| Formula | Space group | Theory | Theoretical bandgap energy [eV] |
|---|---|---|---|
| ZrRhBi | F-43m | mBJ | 1.05 |